First-principles data

When D022 Ni3Ta [I4/mmm] ((100) biaxial strain, ε = -1.2%) is calculated with r2SCAN meta-GGA, the DOS near EF (about ±0.2 eV) is 0.364 states/eV per atom, the mean magnitude of the group velocity on the Fermi surface is 4.543 10⁵ m/s, the E(ε) − E(0) is 3.354 meV/atom and the direction-averaged in-plane stress σip (positive for tension) is -3.798 GPa. We ran DFT (PBEsol) on AgIrCuAl3 [P2/m] (on the lattice of RuIrCuAl3) and found that its DOS near EF (about ±0.2 eV) is 0.349 states/eV per atom, its direction-averaged Drude plasma frequency is 6.145 eV and its directionally averaged resistivity–mean free path product is 11.39 10⁻¹⁶ Ω m². When ScZrLa2Ge2 [Immm] (at a pressure of 4 GPa) is calculated with HSE06 hybrid DFT, the DOS near EF (about ±0.2 eV) is 0.920 states/eV per atom. We ran optB86b-vdW on Mo3Ta5 [P4/mmm] and found that its DOS near EF (about ±0.2 eV) is 0.895 states/eV per atom.